Calculated properties

3C-SiC, Al(Si)-C(Si) pair, 3C polytype, charge -1, Cs symmetry by r2SCAN => mean C–C distance (defect C to 4 neighbours) 1.677 Å, total magnetic moment (spin contribution) 0 μB